Calculated properties

formula, space group, system, functional, remark, calculated band gap [eV], measured
Ta₃Si₄Ge₂, C2, -, DFT (PBEsol), -, 0.00, -
ZnAs₂ (zinc diarsenide), Pa3̄, -, HSEsol, -, 0.00, ZnAs2 (P21/c): band gap = 0.92 eV
InAl₃N₃Sb, Cm, -, HSE12s, -, 0.00, -
strontium calcium arsenide SrCaAs₄, C2/m, -, HISS+SOC, -, 0.00, -
Sn₄GeTe₅, I4/mmm, -, DFT (PBEsol), -, 0.00, -
Pb₂CoO₂Cl₂, I4/mmm, -, r2SCAN+rVV10, -, 0.00, -
Ru-Co-Ni compound Ru₅Co₂Ni₅, C2/m, with the lattice vectors of Fe₅Co₂Ni₅, HSE06 hybrid DFT, -, 0.00, -
CaSb₂RuO₆, R3, -1.5% [0001] uniaxial strain, HSE06 hybrid DFT, doubtful, 1.57, -
MoW5Ir4Ni2, Cm, -2.4% biaxial strain in the (001) plane, SOGGA, -, 0.00, -
mercury zinc selenide HgZn₆Se₇, R3m, -, GW (G₀W₀@r2SCAN), -, 1.27, -
C4Cl3CoO4Ge, R3, -, DD-RSH-CAM, -, 7.18, -
RhPt4Ag3, P3m1, -, PBEsol+DMFT, -, 0.00, -
Ti-Pd-Pt-In compound Ti₃Pd₂PtIn₃, P6̄2m, +3.6% [0001] uniaxial strain, HSE06 hybrid DFT, -, 0.00, -
zirconium platinum nickel silicide Zr₂PtNiSi₄, Pm, ε_biax = -1.5% in the (100) plane, DFT (PBEsol), -, 0.00, -
CaSi₂O₅, Cmcm, -, HSE06 hybrid DFT, -, 6.28, -
WTa₂S₄Se₂, P6̄m2, "(0001)-plane biaxial strain: -4.5%, cell clamped out of plane", HSE06+D3(BJ), -, 0.00, -